Task: estimate the r2SCAN result for Zr$_{3}$GaO (Cmcm).
Answer: volume 17.0 Å³/atom

Q: What does HSE06 give for the neutral point defect $\mathrm{Al_{Pt}}$ in BaPtAl$_{2}$ (Cmcm) (32-atom cell, from the pure elements) (remark: doubtful: it includes the strain energy of another functional's geometry)?
A: The defect formation energy is 2.52 eV.

Task: estimate the rev-vdW-DF2 result for the neutral point defect $\mathrm{Va_{Ir}}$ in IrPtCuAl (F$\bar{4}$3m) (32-atom cell, from the pure elements) (remark: doubtful: it includes the strain energy of another functional's geometry).
Answer: defect formation energy 0.48 eV

Task: estimate the r2SCAN result for Ru$_{2}$CoNi$_{2}$Al$_{3}$ (R3m).
Answer: lattice constant a 4.122 Å, lattice constant c 20.21 Å, density 7.694 g/cm³, mean distance to the nearest neighbour 2.515 Å and shortest distance between two atoms 2.498 Å

Q: What does optB88-vdW give for a 2D sheet of Mo2ReS4Se2 (Cm, monoclinic) (2-layer)?
A: The work function is 4.25 eV.

Q: What does vdW-DF2 give for the neutral point defect $\mathrm{Va_{Se}}$ (site 6 of 8) in ordered Hf$_{0.5}$Zr$_{0.25}$Ti$_{0.25}$Se$_{2}$ (P1) (24-atom cell, from the pure elements) (remark: doubtful: it includes the strain energy of another functional's geometry)?
A: The defect formation energy is 2.69 eV.

Q: What does r2SCAN+D3(BJ) give for Al$_{2}$SnBr$_{6}$ (R3)?
A: The energy of formation is -1.16 eV/atom.

Q: What does r2SCAN give for Sc$_{2}$AsTe (P6$_{3}$/mmc)?
A: The energy of formation is -1.57 eV/atom.

Q: What does r2SCAN give for CdHg$_{2}$Se$_{2}$Te (100) (Cmc2$_{1}$) (19.8 Å film)?
A: The mean distance to the nearest neighbour is 2.669 Å, the distance between the film's outermost nuclei is 18.04 Å and the shortest distance between two atoms is 2.561 Å.

Q: What does LDA give for marcasite-type NiSe$_{2}$ (001) (Pnnm) (7.3 Å film) (remark: doubtful: it includes the strain energy of another functional's geometry)?
A: The surface energy is 0.72 J/m2.

Q: What does LAK give for the neutral point defect $\mathrm{Va_{Ge}}$ in YAlGe$_{2}$O$_{7}$ (C2) (33-atom cell)?
A: The net spin moment of the cell is 4 μB and the largest spin moment on one atom is 1.256 μB.

Task: estimate the r2SCAN+SOC result for the (10-11) surface of Ag3Te (P63/mmc) (10.6 Å film) (remark: doubtful: it includes the strain energy of another functional's geometry).
Answer: surface energy 0.19 J/m2

Q: What does r2SCAN+rVV10 give for the neutral point defect $\mathrm{Va_{Ag}}$ in Ag$_{2}$CrGaF$_{8}$ (Cmmm) (24-atom cell, from the pure elements)?
A: The defect formation energy is 1.17 eV.

Q: What does PBEsol give for SrSbO$_{2}$Cl (Cmcm) (remark: without LO-TO splitting)?
A: The top optical phonon is 594 cm-1.

Task: estimate the PBEsol result for the point defect $\mathrm{Fe_{Co}}$ in ScRu$_{2}$CoGa$_{4}$ (R$\bar{3}$m) (1 in 4).
Answer: density of states within about 0.4 eV of the Fermi level 0.525 states/eV per atom

Task: estimate the vdW-DF-cx result for Ba$_{2}$CuP$_{2}$O$_{8}$ (001) (C2/m) (19.8 Å film) (remark: not the ground state; doubtful: it includes the strain energy of another functional's geometry).
Answer: surface energy 0.52 J/m2

Q: What does HSE06 give for MgHgZn6SeSTe6 (Cm)?
A: The energy of formation is -0.68 eV/atom.

Task: estimate the PBEsol result for Ti$_{6}$In$_{2}$O (P$\bar{3}$m1).
Answer: lowest optical phonon at the zone centre (negative if imaginary) 71.54 cm⁻¹

Task: estimate the r2SCAN result for the point defect $\mathrm{S_{O}}$ (4-fold site) in MgSiO$_{3}$ perovskite (1 in 24).
Answer: calculated widest gap near the Fermi level 5.077 eV and calculated gap between filled and empty levels 5.077 eV
In experiments on undoped MgSiO3 (enstatite, Pbca), the band gap is 8.8 eV (300 K, normal-incidence specular reflectance).

Q: What does HSE06 give for a neutral Ge-on-Si antisite (next to 1 Ge and 3 Sn) in Sn5Ge3Si6 (P1) (28-atom cell)?
A: The calculated widest gap near the Fermi level is 0.567 eV and the calculated gap between filled and empty levels is 0.567 eV.

Q: What does DD-r2SCANH give for ZnAl$_{2}$SiN$_{4}$ (I$\bar{4}$2m)?
A: The calculated band gap is 5.27 eV.

Task: estimate the HSE06 result for Pd$_{6}$ZnSi (100) (I4/mmm) (10.1 Å film) (remark: doubtful).
Answer: density of states within about 0.2 eV of the Fermi level 0.384 states/eV per atom

Task: estimate the r2SCAN result for a sheet of HfZrNbS6.
Answer: work function 5.48 eV

Task: estimate the LDA result for FeCo$_{7}$Ni$_{2}$ (P3m1) (remark: doubtful: it includes the strain energy of another functional's geometry).
Answer: energy of formation 0.04 eV/atom